Simulation summary

A neutral Sc vacancy in ScCo4Al3 [P4/mmm] (32-atom cell) was studied in r2SCAN, where its mean outward shift of the defect site's first shell of neighbours equals -0.051 Å and its largest shift of a host atom equals 0.073 Å. V_Ag⁰ (site 1 of 7) in Ag₁₄GaSn [Amm2, orthorhombic] (supercell size: 32 atoms) was studied in r2SCAN, where its mean outward shift of the defect site's first shell of neighbours equals -0.039 Å and its largest shift of a host atom equals 0.065 Å. Within r2SCAN, V_Au⁰ (5-fold site) in Ca₃Au₄Zn₇ [P1̄, triclinic] (supercell size: 28 atoms) is found to have a mean outward shift of the defect site's first shell of neighbours of -0.009 Å and a largest shift of a host atom of 0.196 Å. Within HSE06, a neutral Cd-on-Mg antisite (site 2 of 2) in Mg2CdZn3S6 [Cm] (24-atom cell) is found to have a mean outward shift of the defect site's first shell of neighbours of 0.076 Å and a largest shift of a host atom of 0.085 Å. V_I⁰ (6-fold site) in Cs₂CuAuI₆ [I4/mmm, tetragonal] (supercell size: 30 atoms) was studied in r2SCAN, where its mean outward shift of the defect site's first shell of neighbours equals 0.106 Å and its largest shift of a host atom equals 0.387 Å. Within r2SCAN, C_Si⁰ (site 6 of 10) in ordered Ge₀.₅Si₆.₅C [Cm, monoclinic] (supercell size: 32 atoms) is found to have a mean outward shift of the defect site's first shell of neighbours of -0.271 Å and a largest shift of a host atom of 0.309 Å. V_Co⁰ in Sr₂CoAuN [P4/mmm, tetragonal] (supercell size: 30 atoms) was studied in r2SCAN (remark: doubtful), where its mean outward shift of the defect site's first shell of neighbours equals 0.157 Å and its largest shift of a host atom equals 0.157 Å. V_B⁰ in ScHf₂B₆ [P3̄1m, trigonal] (supercell size: 27 atoms) was studied in r2SCAN, where its mean outward shift of the defect site's first shell of neighbours equals 0.128 Å and its largest shift of a host atom equals 0.142 Å. Within r2SCAN, a neutral Pd-on-In antisite in Sc4RhPd2In [R-3m] (32-atom cell) is found to have a mean outward shift of the defect site's first shell of neighbours of -0.030 Å and a largest shift of a host atom of 0.124 Å. Within r2SCAN, Ni_Mn⁰ (next to 6 Fe, 3 Mn, 1 Ni and 2 Pt) in Mn₂Fe₃PtNi₂ [Pm, monoclinic] (supercell size: 32 atoms) is found to have a mean outward shift of the defect site's first shell of neighbours of -0.033 Å and a largest shift of a host atom of 0.146 Å. Within r2SCAN, V_Lu⁰ (site 2 of 2) in YLu₂ScO₆ [R3, rhombohedral] (supercell size: 30 atoms) is found to have a mean outward shift of the defect site's first shell of neighbours of 0.311 Å and a largest shift of a host atom of 0.357 Å. Within r2SCAN, a neutral Mg-on-La antisite in MgLaNO [Pca21] (32-atom cell) is found to have a mean outward shift of the defect site's first shell of neighbours of -0.069 Å and a largest shift of a host atom of 0.386 Å. Within r2SCAN, Ni_Ru⁰ in Ru₂CoNi [P6̄m2, hexagonal] (supercell size: 36 atoms) is found to have a mean outward shift of the defect site's first shell of neighbours of -0.012 Å and a largest shift of a host atom of 0.023 Å. V_In⁰ (site 2 of 3) in ordered Sc₀.₅In₀.₅N [P4mm, tetragonal] (supercell size: 48 atoms) was studied in r2SCAN, where its mean outward shift of the defect site's first shell of neighbours equals 0.120 Å and its largest shift of a host atom equals 0.158 Å. Within PBEsol, V_Al⁰ (next to 8 Al and 4 Ti) in TiCrAl₆ [P4/mmm, tetragonal] (supercell size: 32 atoms) is found to have a mean outward shift of the defect site's first shell of neighbours of -0.017 Å and a largest shift of a host atom of 0.036 Å. Sc_Mo⁰ in ScMoB₂ [Amm2, orthorhombic] (supercell size: 28 atoms) was studied in r2SCAN, where its mean outward shift of the defect site's first shell of neighbours equals 0.039 Å and its largest shift of a host atom equals 0.046 Å. P_In⁰ (site 1 of 3) in In₃P₂As [C2, monoclinic] (supercell size: 36 atoms) was studied in r2SCAN, where its mean outward shift of the defect site's first shell of neighbours equals -0.110 Å and its largest shift of a host atom equals 0.232 Å. Within r2SCAN, V_Se⁰ (next to 1 Cu and 3 In) in CuBiIn₄Se₈ [R3m, rhombohedral] (supercell size: 28 atoms) is found to have a mean outward shift of the defect site's first shell of neighbours of 0.185 Å and a largest shift of a host atom of 1.845 Å. Within PBEsol, V_Bi⁰ in Au₃InSbBi [P2₁/m, monoclinic] (supercell size: 24 atoms) is found to have a mean outward shift of the defect site's first shell of neighbours of 0.091 Å and a largest shift of a host atom of 0.367 Å. A neutral O vacancy (next to 2 Ru) in Ba4TaRu3O12 [R-3m] (40-atom cell) was studied in r2SCAN, where its mean outward shift of the defect site's first shell of neighbours equals -0.036 Å and its largest shift of a host atom equals 0.250 Å. Within r2SCAN, V_Cu⁰ in Pt₂Pd₉Cu [P4/mmm, tetragonal] (supercell size: 48 atoms) is found to have a mean outward shift of the defect site's first shell of neighbours of -0.019 Å and a largest shift of a host atom of 0.022 Å. V_K⁰ in KPuCO₅ [P6₃/mmc, hexagonal] (supercell size: 48 atoms) was studied in PBEsol, where its mean outward shift of the defect site's first shell of neighbours equals 0.070 Å and its largest shift of a host atom equals 0.086 Å. Within r2SCAN, V_Sc⁰ in ScBi₃S₆ [P2₁/m, monoclinic] (supercell size: 40 atoms) is found to have a mean outward shift of the defect site's first shell of neighbours of 0.193 Å and a largest shift of a host atom of 0.538 Å. A neutral Pt-on-Al antisite in Sr3Pt4Al4 [I-42m] (33-atom cell) was studied in r2SCAN, where its mean outward shift of the defect site's first shell of neighbours equals 0.023 Å and its largest shift of a host atom equals 0.264 Å.